Simulation summary

At the HSE06 level, N substituting for O, with H added, near the a-Al2O3/a-In3GaZn2O8 interface (z = 6.9 Å into amorphous In3GaZn2O8, with z = 0 at interface 1) (remark: one site in one model; a metastable level; the glass itself may hold the carrier; its depth differs with its charge; this method missed its lab check) shows a transition level above valence band of amorphous In3GaZn2O8 (+2/+1) of 1.63 eV. At the HSE06 level, interstitial O near the interface of amorphous HfO2 on amorphous In3GaZn2O8 (4.3 Å into the amorphous In3GaZn2O8 from interface 2, bonded to 2 In + 2 Zn at charge +2, bonded to 3 In + 1 Zn at charge -2) (remark: one site in one model; a metastable level; the glass itself may hold the carrier; includes a wider rearrangement of the stack; not converged with the cell's size; this method missed its lab check) shows a transition level above valence band of amorphous In3GaZn2O8 (0/-1) of 1.81 eV, a transition level below conduction band of amorphous In3GaZn2O8 (0/-1) of 0.45 eV, a transition level above valence band of amorphous HfO2 (0/-1) of 1.95 eV, a transition level below conduction band of amorphous HfO2 (0/-1) of 3.60 eV, a transition level above valence band of amorphous In3GaZn2O8 (-1/-2) of 0.87 eV and a transition level below conduction band of amorphous In3GaZn2O8 (-1/-2) of 1.39 eV.